Relaxed structures from a DFT study of Ti(N(CH3)2)Cl adsorbed on Si/Ti-terminated C54-TiSi2(131) (axes a < b < c)

They can include metastable forms and reference structures, such as a clean host or a free molecule. Learned potentials proposed many of the starting structures, and made any amorphous part.

A slab (C2ClH6NSi48Ti25), relaxed in rev-vdW-DF2 with the first 36 atoms held:
83
Lattice="11.2998 0 0 -0.3276 9.7828 0 0 0 25" pbc="T T F"
Ti 2.534 0.134 6.02
Si -0.004 1.211 6
Si 8.731 2.317 6.04
Ti 6.192 3.394 6.02
Si 3.653 4.472 6
Si 1.088 5.578 6.04
Ti 9.849 6.655 6.02
Si 7.311 7.733 6
Si 4.746 8.839 6.04
Si 6.667 0.95 6.575
Si 4.103 2.057 6.615
Ti 1.564 3.134 6.596
Si 10.325 4.211 6.575
Si 7.76 5.317 6.615
Ti 5.221 6.395 6.596
Si 2.682 7.472 6.575
Si 0.117 8.578 6.615
Ti 8.879 9.656 6.596
Si 4.083 0.167 8.302
Si 1.518 1.274 8.342
Ti 10.279 2.351 8.322
Si 7.74 3.428 8.302
Si 5.175 4.535 8.342
Ti 2.636 5.612 8.322
Si 0.098 6.689 8.302
Si 8.832 7.796 8.342
Ti 6.294 8.873 8.322
Si 8.189 1.013 8.918
Ti 5.651 2.09 8.898
Si 3.112 3.168 8.878
Si 0.547 4.274 8.918
Ti 9.308 5.351 8.898
Si 6.769 6.428 8.878
Si 4.204 7.535 8.918
Ti 1.666 8.612 8.898
Si 10.427 9.69 8.878
Si 5.618 0.233 10.639
Si 0.504 2.396 10.618
Si 4.175 5.644 10.622
Si 7.837 8.897 10.608
Ti 3.044 1.337 10.696
Si 9.245 3.517 10.68
Ti 6.709 4.587 10.659
Si 1.608 6.788 10.69
Ti 10.361 7.85 10.679
Ti 9.72 1.04 11.196
Si 7.214 2.136 11.189
Ti 2.091 4.307 11.229
Si 10.884 5.405 11.172
Ti 5.749 7.556 11.205
Si 3.245 8.681 11.209
Si 0.949 0.003 11.286
Si 4.632 3.247 11.299
Si 8.262 6.519 11.277
Ti 7.138 0.239 12.86
Si 4.706 1.237 12.89
Ti 10.767 3.539 12.89
Si 8.327 4.525 12.87
Ti 3.141 6.806 12.89
Si 0.688 7.823 12.929
Si 1.975 2.501 13.011
Si 5.625 5.721 12.978
Si 9.285 8.988 12.971
Ti 9.851 6.519 13.442
Si 11.215 1.064 13.451
Si 8.745 2.067 13.509
Si 1.038 5.404 13.488
Si 7.285 7.542 13.489
Si 4.81 8.572 13.546
Ti 2.528 0.056 13.555
Ti 6.195 3.223 13.597
Si 3.577 4.39 13.598
Ti 3.882 2.305 15.007
N 5.728 2.942 15.66
H 6.042 0.842 15.9
H 5.475 5.042 15.922
Cl 2.644 0.53 15.979
C 6.287 1.792 16.405
C 5.917 4.182 16.443
H 7.39 1.849 16.453
H 6.992 4.383 16.602
H 5.894 1.76 17.438
H 5.444 4.094 17.439

A slab (C2ClH6NSi48Ti25), relaxed in rev-vdW-DF2 with the first 36 atoms held:
83
Lattice="11.2998 0 0 -0.3276 9.7828 0 0 0 25" pbc="T T F"
Ti 2.534 0.134 6.02
Si -0.004 1.211 6
Si 8.731 2.317 6.04
Ti 6.192 3.394 6.02
Si 3.653 4.472 6
Si 1.088 5.578 6.04
Ti 9.849 6.655 6.02
Si 7.311 7.733 6
Si 4.746 8.839 6.04
Si 6.667 0.95 6.575
Si 4.103 2.057 6.615
Ti 1.564 3.134 6.596
Si 10.325 4.211 6.575
Si 7.76 5.317 6.615
Ti 5.221 6.395 6.596
Si 2.682 7.472 6.575
Si 0.117 8.578 6.615
Ti 8.879 9.656 6.596
Si 4.083 0.167 8.302
Si 1.518 1.274 8.342
Ti 10.279 2.351 8.322
Si 7.74 3.428 8.302
Si 5.175 4.535 8.342
Ti 2.636 5.612 8.322
Si 0.098 6.689 8.302
Si 8.832 7.796 8.342
Ti 6.294 8.873 8.322
Si 8.189 1.013 8.918
Ti 5.651 2.09 8.898
Si 3.112 3.168 8.878
Si 0.547 4.274 8.918
Ti 9.308 5.351 8.898
Si 6.769 6.428 8.878
Si 4.204 7.535 8.918
Ti 1.666 8.612 8.898
Si 10.427 9.69 8.878
Si 5.618 0.233 10.639
Si 0.504 2.396 10.618
Si 4.175 5.644 10.622
Si 7.837 8.897 10.608
Ti 3.044 1.337 10.696
Si 9.245 3.517 10.68
Ti 6.709 4.587 10.659
Si 1.608 6.788 10.69
Ti 10.361 7.85 10.679
Ti 9.72 1.04 11.196
Si 7.214 2.136 11.188
Ti 2.091 4.307 11.229
Si 10.884 5.405 11.172
Ti 5.749 7.556 11.205
Si 3.245 8.681 11.209
Si 0.949 0.003 11.286
Si 4.632 3.247 11.299
Si 8.262 6.519 11.277
Ti 7.139 0.239 12.859
Si 4.706 1.237 12.891
Ti 10.767 3.54 12.89
Si 8.327 4.525 12.87
Ti 3.141 6.806 12.89
Si 0.688 7.823 12.929
Si 1.975 2.501 13.011
Si 5.626 5.721 12.979
Si 9.285 8.988 12.971
Ti 9.851 6.519 13.442
Si 11.215 1.064 13.451
Si 8.744 2.068 13.509
Si 1.038 5.404 13.488
Si 7.285 7.542 13.489
Si 4.81 8.572 13.546
Ti 2.528 0.057 13.555
Ti 6.195 3.223 13.596
Si 3.577 4.39 13.598
Ti 3.882 2.305 15.007
N 5.727 2.943 15.659
H 6.033 0.842 15.896
H 5.482 5.044 15.922
Cl 2.644 0.53 15.978
C 6.282 1.791 16.404
C 5.919 4.182 16.444
H 7.385 1.842 16.452
H 6.995 4.379 16.605
H 5.886 1.758 17.436
H 5.444 4.096 17.439

A slab (C2ClH6NSi48Ti25), relaxed in rev-vdW-DF2 with the first 36 atoms held:
83
Lattice="11.2998 0 0 -0.3276 9.7828 0 0 0 25" pbc="T T F"
Ti 2.534 0.134 6.02
Si -0.004 1.211 6
Si 8.731 2.317 6.04
Ti 6.192 3.394 6.02
Si 3.653 4.472 6
Si 1.088 5.578 6.04
Ti 9.849 6.655 6.02
Si 7.311 7.733 6
Si 4.746 8.839 6.04
Si 6.667 0.95 6.575
Si 4.103 2.057 6.615
Ti 1.564 3.134 6.596
Si 10.325 4.211 6.575
Si 7.76 5.317 6.615
Ti 5.221 6.395 6.596
Si 2.682 7.472 6.575
Si 0.117 8.578 6.615
Ti 8.879 9.656 6.596
Si 4.083 0.167 8.302
Si 1.518 1.274 8.342
Ti 10.279 2.351 8.322
Si 7.74 3.428 8.302
Si 5.175 4.535 8.342
Ti 2.636 5.612 8.322
Si 0.098 6.689 8.302
Si 8.832 7.796 8.342
Ti 6.294 8.873 8.322
Si 8.189 1.013 8.918
Ti 5.651 2.09 8.898
Si 3.112 3.168 8.878
Si 0.547 4.274 8.918
Ti 9.308 5.351 8.898
Si 6.769 6.428 8.878
Si 4.204 7.535 8.918
Ti 1.666 8.612 8.898
Si 10.427 9.69 8.878
Si 0.515 2.384 10.622
Si 4.18 5.637 10.607
Si 1.634 6.755 10.637
Si 7.82 8.918 10.617
Si 5.587 0.255 10.677
Ti 3.052 1.323 10.665
Si 9.247 3.526 10.687
Ti 6.704 4.59 10.676
Ti 10.361 7.861 10.7
Ti 9.731 1.048 11.234
Si 7.224 2.145 11.169
Ti 2.092 4.298 11.2
Si 10.888 5.418 11.204
Ti 5.734 7.562 11.2
Si 3.225 8.659 11.199
Si 4.602 3.261 11.278
Si 8.265 6.526 11.284
Si 0.641 9.773 11.308
Ti 7.113 0.276 12.882
Si 4.686 1.256 12.858
Ti 10.777 3.541 12.886
Si 8.328 4.562 12.924
Ti 3.154 6.755 12.859
Si 0.719 7.753 12.869
Si 1.944 2.467 12.961
Si 5.624 5.725 12.971
Si 9.29 9.027 13.021
Ti 6.194 3.256 13.437
Si 7.231 7.585 13.449
Si 8.678 2.142 13.486
Si 3.622 4.269 13.501
Si 1.15 5.306 13.54
Si 4.766 8.588 13.52
Si 11.231 1.142 13.648
Ti 9.841 6.57 13.55
Ti 2.208 9.754 13.627
Ti -0.11 8.801 14.994
H 3.2 1.259 15.119
N 1.724 9.29 15.68
C 2.717 0.753 16.023
Cl 9.921 7.048 15.972
H 1.706 7.204 16.095
H 3.311 7.943 16.181
H 2.03 1.517 16.417
C 2.243 8.115 16.41
H 3.557 0.591 16.716
H 2.111 8.241 17.499

A slab (C2ClH6NSi48Ti25), relaxed in rev-vdW-DF2 with the first 36 atoms held:
83
Lattice="11.2998 0 0 -0.3276 9.7828 0 0 0 25" pbc="T T F"
Ti 2.534 0.134 6.02
Si -0.004 1.211 6
Si 8.731 2.317 6.04
Ti 6.192 3.394 6.02
Si 3.653 4.472 6
Si 1.088 5.578 6.04
Ti 9.849 6.655 6.02
Si 7.311 7.733 6
Si 4.746 8.839 6.04
Si 6.667 0.95 6.575
Si 4.103 2.057 6.615
Ti 1.564 3.134 6.596
Si 10.325 4.211 6.575
Si 7.76 5.317 6.615
Ti 5.221 6.395 6.596
Si 2.682 7.472 6.575
Si 0.117 8.578 6.615
Ti 8.879 9.656 6.596
Si 4.083 0.167 8.302
Si 1.518 1.274 8.342
Ti 10.279 2.351 8.322
Si 7.74 3.428 8.302
Si 5.175 4.535 8.342
Ti 2.636 5.612 8.322
Si 0.098 6.689 8.302
Si 8.832 7.796 8.342
Ti 6.294 8.873 8.322
Si 8.189 1.013 8.918
Ti 5.651 2.09 8.898
Si 3.112 3.168 8.878
Si 0.547 4.274 8.918
Ti 9.308 5.351 8.898
Si 6.769 6.428 8.878
Si 4.204 7.535 8.918
Ti 1.666 8.612 8.898
Si 10.427 9.69 8.878
Si 0.517 2.374 10.611
Si 9.274 3.492 10.641
Si 4.163 5.656 10.611
Si 7.834 8.901 10.623
Si 5.591 0.269 10.692
Ti 3.047 1.329 10.68
Ti 6.706 4.593 10.679
Si 1.605 6.777 10.681
Ti 10.368 7.847 10.662
Ti 9.729 1.03 11.216
Si 7.23 2.157 11.209
Ti 2.081 4.297 11.193
Si 10.877 5.394 11.187
Ti 5.745 7.572 11.227
Si 3.24 8.669 11.172
Si 4.614 3.262 11.281
Si 8.29 6.505 11.297
Si 0.618 9.78 11.28
Ti 7.128 0.278 12.888
Si 4.675 1.307 12.949
Ti 10.791 3.504 12.868
Si 8.357 4.517 12.901
Ti 3.131 6.8 12.882
Si 0.687 7.788 12.873
Si 1.964 2.458 12.96
Si 5.639 5.749 12.968
Si 9.289 8.969 12.993
Si 3.559 4.321 13.436
Ti 2.208 9.781 13.444
Si 11.263 1.027 13.497
Si 8.77 2.078 13.526
Si 1.096 5.339 13.501
Si 4.694 8.67 13.493
Ti 6.177 3.348 13.601
Ti 9.866 6.487 13.559
Si 7.224 7.626 13.592
Ti 7.45 5.511 15.036
N 6.272 3.926 15.65
H 5.556 5.948 15.884
Cl 9.473 6.261 15.987
H 7.456 2.222 16.083
H 4.334 4.735 16.129
C 5.411 4.904 16.312
C 6.752 2.894 16.592
H 5.908 2.291 16.967
H 5.606 4.961 17.396
H 7.264 3.345 17.464

A slab (C2ClH6NSi48Ti25), relaxed in rev-vdW-DF2 with the first 36 atoms held:
83
Lattice="11.2998 0 0 -0.3276 9.7828 0 0 0 25" pbc="T T F"
Ti 2.534 0.134 6.02
Si -0.004 1.211 6
Si 8.731 2.317 6.04
Ti 6.192 3.394 6.02
Si 3.653 4.472 6
Si 1.088 5.578 6.04
Ti 9.849 6.655 6.02
Si 7.311 7.733 6
Si 4.746 8.839 6.04
Si 6.667 0.95 6.575
Si 4.103 2.057 6.615
Ti 1.564 3.134 6.596
Si 10.325 4.211 6.575
Si 7.76 5.317 6.615
Ti 5.221 6.395 6.596
Si 2.682 7.472 6.575
Si 0.117 8.578 6.615
Ti 8.879 9.656 6.596
Si 4.083 0.167 8.302
Si 1.518 1.274 8.342
Ti 10.279 2.351 8.322
Si 7.74 3.428 8.302
Si 5.175 4.535 8.342
Ti 2.636 5.612 8.322
Si 0.098 6.689 8.302
Si 8.832 7.796 8.342
Ti 6.294 8.873 8.322
Si 8.189 1.013 8.918
Ti 5.651 2.09 8.898
Si 3.112 3.168 8.878
Si 0.547 4.274 8.918
Ti 9.308 5.351 8.898
Si 6.769 6.428 8.878
Si 4.204 7.535 8.918
Ti 1.666 8.612 8.898
Si 10.427 9.69 8.878
Si 0.522 2.371 10.622
Si 9.28 3.492 10.646
Si 4.171 5.653 10.621
Si 7.838 8.924 10.615
Si 5.593 0.264 10.686
Ti 3.051 1.325 10.674
Ti 6.7 4.593 10.665
Si 1.611 6.777 10.684
Ti 10.368 7.847 10.671
Si 7.218 2.154 11.209
Ti 2.096 4.297 11.192
Si 10.879 5.406 11.202
Ti 5.744 7.578 11.182
Si 3.244 8.663 11.176
Ti 9.729 1.041 11.286
Si 4.601 3.265 11.3
Si 8.273 6.546 11.275
Si 0.633 9.764 11.283
Si 8.295 4.568 12.749
Ti 7.14 0.257 12.871
Si 4.681 1.279 12.922
Ti 10.784 3.499 12.879
Si 5.601 5.742 12.933
Ti 3.136 6.799 12.882
Si 0.681 7.751 12.937
Si 1.987 2.47 12.972
Si 9.283 8.92 13.007
Ti 2.234 9.757 13.443
Si 0.068 0.978 13.462
Si 3.592 4.319 13.505
Si 1.118 5.302 13.508
Si 7.198 7.567 13.486
Si 4.764 8.624 13.527
Si 8.818 2.022 13.575
Ti 6.207 3.303 13.56
Ti 9.847 6.451 13.561
Ti 8.605 3.989 15.068
N 6.631 3.656 15.605
H 6.58 1.534 15.843
H 6.461 5.77 15.819
Cl 9.65 5.922 15.966
C 6.152 4.85 16.335
C 6.301 2.446 16.391
H 5.048 4.852 16.385
H 5.218 2.413 16.603
H 6.833 2.439 17.363
H 6.544 4.867 17.37
